{"compound": "tetragonal Ga2Zn3Ge3N8", "space_group": "P-4", "system": "neutral vacancy on the Ge sublattice (V_Ge) (site 2 of 2), 32-atom host supercell, chemical potentials taken from the elemental phases", "method": "r2SCAN meta-GGA", "defect formation enthalpy ΔHf [eV]": 7.51}
{"compound": "Zr3Se", "space_group": "I-4", "method": "r2SCAN meta-GGA", "DOS near EF (about ±0.4 eV) [states/eV per atom]": 0.736}
{"compound": "monoclinic In7P6Sb", "space_group": "Cm", "system": "Pb-on-In substitution (Pb_In) (site 5 of 7), 1 in every 21 substituted", "method": "SevenNet-0 (machine-learned potential)", "substitution energy [eV]": 0.68}
{"compound": "monoclinic Pd3Mg2As2", "space_group": "C2/m", "method": "MVS", "DOS near EF (about ±0.4 eV) [states/eV per atom]": 0.363}
{"compound": "triclinic InLiCa10", "space_group": "P-1", "method": "HSE06 hybrid DFT", "remark": "doubtful", "DOS near EF (about ±0.4 eV) [states/eV per atom]": 0.806}
{"compound": "Ca3Zn", "space_group": "Cmcm", "system": "Hf substituting for Ca (6-fold site), 1 in 18", "method": "DFT (PBEsol)", "remark": "doubtful", "substitution energy [eV]": 1.41}
{"compound": "Ni6TiSiGe3", "space_group": "P-6m2", "method": "MACE-MPA-0 (machine-learned potential)", "cell volume per atom [Å³/atom]": 12.7}
{"compound": "monoclinic AlCu4", "space_group": "P21/m", "system": "(010) slab, 8.3 Å thick layer", "method": "DFT (PBEsol)", "work function φ [eV]": 4.91}
{"compound": "orthorhombic ordered K0.5Na0.5C", "space_group": "Pnma", "system": "(010) slab, 8.2 Å thick layer", "method": "DFT-LDA", "remark": "doubtful: it includes the strain energy of another functional's geometry", "E_surf [J m-2]": 0.49}
{"compound": "CrIr2", "space_group": "P-62m", "system": "(10-10) surface, 12.4 Å film", "method": "DFT (PBEsol)", "DOS near EF (about ±0.2 eV) [states/eV per atom]": 1.067, "spin polarization P close to the Fermi level [%]": 9.59, "maximum local spin moment [μ_B]": 2.083}
{"compound": "HfTa2Rh3Zn6", "space_group": "Cmm2", "method": "vdW-DF-cx", "remark": "doubtful: it includes the strain energy of another functional's geometry", "formation energy [eV atom⁻¹]": -0.30}
{"compound": "monoclinic Pb4MgSe5", "space_group": "C2/m", "system": "(110) slab, 12.0 Å thick layer", "method": "r2SCAN+rVV10+SOC", "remark": "doubtful: it includes the strain energy of another functional's geometry", "E_surf [J m-2]": 0.51}
{"compound": "tetragonal ZnCo3", "space_group": "P4/mmm", "system": "(110) slab, 3.6 Å thick layer", "method": "SOGGA", "work function φ [eV]": 4.53}
{"compound": "triclinic MnLiNaIBr3", "space_group": "P1", "method": "DFT (PBEsol)", "hole effective mass (harmonic mean over directions) [mₑ]": 3.346, "Voigt–Reuss–Hill shear modulus [GPa]": 2.28, "polycrystalline Young's modulus (Hill) [GPa]": 6.09, "Γ-point frequency of the computational cell's topmost phonon branch [cm⁻¹]": 320.3, "maximum local spin moment [μ_B]": 4.316, "Poisson's ratio (Hill)": 0.335}
{"compound": "cubic SnInAu", "space_group": "F-43m", "system": "Hg-on-In substitution (Hg_In), 1 in every 8 substituted", "method": "r2SCAN meta-GGA", "remark": "doubtful", "DOS near EF (about ±0.4 eV) [states/eV per atom]": 0.310}
{"compound": "rhombohedral GaZn8Au6", "space_group": "R-3", "method": "PET-OMAD-S (machine-learned potential)", "C44 [GPa]": 23.88, "Poisson's ratio (Hill)": 0.383, "longitudinal wave velocity of the polycrystalline aggregate [km/s]": 3.544, "polycrystalline shear wave velocity [km/s]": 1.546, "elastic Debye temperature θD [K]": 202.3}